{"compound": "rhombohedral Bi2Se3", "system": "interstitial Ta", "method": "r2SCAN+rVV10", "Bader charge on Ta for defect charge state q = +5 [e]": 1.99, "Bader charge on Ta for defect charge state q = +4 [e]": 1.83, "Bader charge on Ta for defect charge state q = +3 [e]": 1.66}